Computed values

Calculations on the etch step *AlCl + *Cl → AlCl2(g) (the Al is an adatom, and takes Cl from the terrace) on (110) surface of RuAl with 4.0 terrace Cl per nm² (1.00 nm² cell) with r2SCAN+rVV10 (remark: not checked against measurements; r2SCAN+rVV10's magnetism here may be an artefact; the open-shell product is less sure) yield a reaction energy including product desorption of 3.98 eV, a reaction energy of the product desorption step of 3.72 eV and a ΔE_des of the volatile product from its most stable adsorbed configuration located of 3.82 eV. With rev-vdW-DF2, we obtain for PF3/Ir(111) (remark: this method missed its lab check) an adsorption energy, with more negative values meaning stronger binding of -1.96 eV and a ΔE_form with HF, PH3 and H2 gases as the energy reference of -3.36 eV. Calculations on gaseous InH2(SMe) (name: dihydrido(methanethiolato)indium) with ωB97M-V//ωB97X-D3(BJ) yield an In 5p contribution to the orbital occupied by the extra electron at the optimized anion geometry of 57 %, an In 5s contribution to the orbital occupied by the extra electron at the optimized anion geometry of 18 %, a H 1s contribution to the orbital occupied by the extra electron at the optimized anion geometry of 10 %, a S 3p contribution to the orbital occupied by the extra electron at the optimized anion geometry of 10 %, a proportion of the added electron's orbital lying outside the occupied shells of the free atoms at the optimized anion geometry of 6 % and a root-mean-square orbital radius r_rms of the excess electron (relaxed anion) of 2.2 Å. With LAK with a full core hole on r2SCAN geometries, we obtain for an O atom (neighbours Zn at 2.05 Å (which has 5 O), In at 2.18 Å (5 O), In at 2.21 Å (6 O), In at 2.31 Å (6 O)) in amorphous InGaZnO4 with a low mass density of 4.75 g cm⁻³ (defect-free, quenched sample 1, rearranged to a lower form, 1 eV broadening, energy scale calibrated to ZnO's measured peak) (remark: such values missed their lab check; a learned potential made the glass) an O K-edge absorption onset at a cross section of 0.25 Mb of 531.31 eV, an O K-edge absorption centroid position in the 528–548 eV window of 538.13 eV, an O K-edge XANES peak energy (peak 1 of 2) of 533.3 eV and an E_peak (O K-edge XAS, 2nd of 2 peaks) of 538.9 eV.